Computed values

BaSr2Bi2 (space group P-3m1) was studied in PBE, where its density equals 5.37 g/cc, its signed distance to the hull of all other phases (positive above) equals -6 meV/atom and its cohesive energy E_c equals 2.96 eV/atom. In experiments on Al4SiC4 (P63mc), the density is 3.03 g/cm³ (hexagonal). Within r2SCAN, Al4SiC4 (space group P63mc) is found to have a density of 3.03 g/cc, a signed distance to the hull of all other phases (positive above) of 51 meV/atom and a cohesive energy E_c of 5.69 eV/atom. ThURh2 (space group F-43m) was studied in PBE, where its density equals 14.83 g/cc, its signed distance to the hull of all other phases (positive above) equals 299 meV/atom, its cohesive energy E_c equals 6.41 eV/atom and its Fermi-level density of states equals 0.44 per eV per atom. L12 TiNi3 (space group Pm-3m) was studied in BEEF-vdW, where its density equals 7.79 g/cc and its Fermi-level density of states equals 0.28 per eV per atom. Within r2SCAN, NH4NiF3 (space group I4/mcm) is found to have a density of 3.34 g/cc, a signed distance to the hull of all other phases (positive above) of -13 meV/atom and a cohesive energy E_c of 3.77 eV/atom. Within r2SCAN, Mn2Co4SnSb (space group P4/mmm) is found to have a density of 9.21 g/cc, a signed distance to the hull of all other phases (positive above) of -15 meV/atom, a cohesive energy E_c of 4.06 eV/atom and a Fermi-level density of states of 0.24 per eV per atom. Within PBE, Ta5WB4 (space group P4/m) is found to have a density of 15.03 g/cc, a signed distance to the hull of all other phases (positive above) of -2 meV/atom, a cohesive energy E_c of 8.09 eV/atom and a Fermi-level density of states of 0.26 per eV per atom. Within PBE, Sc2ZrCu2Si3 (space group Cmcm) is found to have a density of 4.94 g/cc, a signed distance to the hull of all other phases (positive above) of 44 meV/atom, a cohesive energy E_c of 5.09 eV/atom and a Fermi-level density of states of 0.38 per eV per atom. Measurements on Hg (solid, R-3m) find a density of 14.19 g/cm³ (solid, below melting point) and a cohesive energy of 65 kJ/mol, or 0.674 eV per atom (0 K). Hg (space group I4/mcm) was studied in PBE, where its density equals 10.28 g/cc, its signed distance to the hull of all other phases (positive above) equals -12 meV/atom and its cohesive energy E_c equals 0.18 eV/atom. In experiments on Co2P (Pnma), the density is 7.546 g/cm³ (x-ray). Co2P (space group Fm-3m) was studied in r2SCAN+rVV10, where its density equals 7.48 g/cc, its signed distance to the hull of all other phases (positive above) equals -85 meV/atom, its cohesive energy E_c equals 4.97 eV/atom and its Fermi-level density of states equals 0.44 per eV per atom. ZrCdIn2 (space group I4/mmm) was studied in r2SCAN, where its density equals 8.21 g/cc, its cohesive energy E_c equals 3.18 eV/atom and its Fermi-level density of states equals 0.41 per eV per atom. Within r2SCAN, BaCaAl (space group P63/mmc) is found to have a density of 3.17 g/cc, a signed distance to the hull of all other phases (positive above) of 123 meV/atom, a cohesive energy E_c of 2.64 eV/atom and a Fermi-level density of states of 1.24 per eV per atom.